First-principles data

When Tl$_3$NpV$_2$S$_6$ [C2/m] is calculated with DFT-r2SCAN, the site moments (Np) is 3.16 μB. We ran DFT-r2SCAN on ZrTaGa [Fmmm] and found that its mean interband ε2 from 800 to 2500 nm is 33. We ran DFT-r2SCAN on Ti$_2$Mn$_2$IrPtAl$_2$ [P$\bar{4}$m2] and found that its volume is 14.1 Å³/atom. We ran DFT-r2SCAN on Ca$_2$AuGe [P2$_1$/m] and found that its reflectance (450 nm) is 46 %, its reflectance (550 nm) is 54 %, its reflectance (633 nm) is 55 % and its reflectance (650 nm) is 56 %.